| Compound | Symmetry | Method | Result |
|---|---|---|---|
| Pr(NO3)(OH)2 | P21 | r2SCAN+rVV10 | 5d orbital population per Pr atom (occupied states) 1.1; band center ε_5d − E_VBM of occupied Pr states -2.42 eV; 2p orbital population per N atom (occupied states) 1.8; band center ε_2p − E_VBM of occupied N states -7.64 eV; 1s orbital population per H atom (occupied states) 0.3; band center ε_1s − E_VBM of occupied H states -4.70 eV |
| BaSm2S4 | Pnma | r2SCAN+rVV10 | 5p orbital population per Ba atom (occupied states) 6.0; band center ε_5p − E_VBM of occupied Ba states -11.95 eV; 5d orbital population per Sm atom (occupied states) 1.8; 3p orbital population per S atom (occupied states) 4.9; band center ε_3p − E_VBM of occupied S states -1.63 eV |
| CsGdW2O8 | P-3m1 | DFT (r2SCAN) | 5d orbital population per W atom (occupied states) 3.2; band center ε_5d − E_VBM of occupied W states -3.11 eV; 2p orbital population per O atom (occupied states) 4.8; band center ε_2p − E_VBM of occupied O states -1.57 eV |
| TlAs4O6Br | P6/mmm | r2SCAN+rVV10 | 4p orbital population per As atom (occupied states) 1.7; band center ε_4p − E_VBM of occupied As states -4.43 eV; 2p orbital population per O atom (occupied states) 4.8; band center ε_2p − E_VBM of occupied O states -3.92 eV; 4p orbital population per Br atom (occupied states) 5.6; band center ε_4p − E_VBM of occupied Br states -1.20 eV |
| C16H32O4 | P-1 | r2SCAN+rVV10 | 2p orbital population per C atom (occupied states) 3.0; band center ε_2p − E_VBM of occupied C states -3.90 eV; 1s orbital population per H atom (occupied states) 0.8; band center ε_1s − E_VBM of occupied H states -4.61 eV; 2p orbital population per O atom (occupied states) 4.4; band center ε_2p − E_VBM of occupied O states -2.87 eV |
| ordered K0.5Na0.5B6H6 | P1 | DFT (r2SCAN) | 3p orbital population per K atom (occupied states) 6.0; band center ε_3p − E_VBM of occupied K states -11.84 eV; 2p orbital population per B atom (occupied states) 2.4; band center ε_2p − E_VBM of occupied B states -2.33 eV; 1s orbital population per H atom (occupied states) 1.0; band center ε_1s − E_VBM of occupied H states -2.55 eV |
| Mn3Ni12Sn | P4/mmm | DFT (r2SCAN) | 5p orbital population per Sn atom (occupied states) 3.1; occupied Sn 5p band centre relative to E_F -4.67 eV |
| ZnScInTe3 | Pnma | r2SCAN+rVV10 | 5p orbital population per In atom (occupied states) 1.1; 5s orbital population per Te atom (occupied states) 1.8; band center ε_5s − E_VBM of occupied Te states -11.26 eV; 5p orbital population per Te atom (occupied states) 4.7; band center ε_5p − E_VBM of occupied Te states -2.69 eV |
| La2RuIr3Si4 | P-4m2 | DFT (r2SCAN) | 5d orbital population per La atom (occupied states) 2.2; occupied La 5d band centre relative to E_F -3.05 eV; 4f orbital population per La atom (occupied states) 0.2; occupied La 4f band centre relative to E_F -2.09 eV; 4d orbital population per Ru atom (occupied states) 7.5; occupied Ru 4d band centre relative to E_F -2.44 eV |
| Sr3Mg4Ge4 | Immm | DFT (r2SCAN) | 4s orbital population per Ge atom (occupied states) 1.7; occupied Ge 4s band centre relative to E_F -8.54 eV; 4p orbital population per Ge atom (occupied states) 4.2; occupied Ge 4p band centre relative to E_F -2.25 eV |
| C9H7Cl2NO | P-1 | r2SCAN+rVV10 | 2p orbital population per C atom (occupied states) 2.6; band center ε_2p − E_VBM of occupied C states -5.47 eV; 1s orbital population per H atom (occupied states) 0.6; band center ε_1s − E_VBM of occupied H states -6.46 eV; 2p orbital population per O atom (occupied states) 4.7; band center ε_2p − E_VBM of occupied O states -4.99 eV |
| KNaPrNbO5 | P4/nmm | DFT (r2SCAN) | 2p orbital population per O atom (occupied states) 4.9; band center ε_2p − E_VBM of occupied O states -1.91 eV |
| ScCoRh2Ga4 | R-3m | DFT (r2SCAN) | 3d orbital population per Sc atom (occupied states) 1.9; occupied Sc 3d band centre relative to E_F -1.80 eV; 3d orbital population per Co atom (occupied states) 7.9; occupied Co 3d band centre relative to E_F -1.99 eV; 4d orbital population per Rh atom (occupied states) 8.4; occupied Rh 4d band centre relative to E_F -2.86 eV |
| ErCoGe2 | Cmcm | DFT (r2SCAN) | 5d orbital population per Er atom (occupied states) 2.2; occupied Er 5d band centre relative to E_F -2.96 eV; 3d orbital population per Co atom (occupied states) 8.0; occupied Co 3d band centre relative to E_F -1.66 eV; 4s orbital population per Ge atom (occupied states) 1.3; occupied Ge 4s band centre relative to E_F -9.25 eV |
| low-temperature tetragonal Pr2NiO4 | - | r2SCAN+U | 5d orbital population per Pr atom (occupied states) 1.3; band center ε_5d − E_VBM of occupied Pr states -3.43 eV; 3d orbital population per Ni atom (occupied states) 8.2; band center ε_3d − E_VBM of occupied Ni states -2.79 eV; 2p orbital population per O atom (occupied states) 5.0; band center ε_2p − E_VBM of occupied O states -2.94 eV |
| Zr2Ni3As3 | Pnma | DFT (r2SCAN) | 4d orbital population per Zr atom (occupied states) 3.2; occupied Zr 4d band centre relative to E_F -3.01 eV; 3d orbital population per Ni atom (occupied states) 8.9; occupied Ni 3d band centre relative to E_F -2.24 eV; 4s orbital population per As atom (occupied states) 1.5; occupied As 4s band centre relative to E_F -12.37 eV |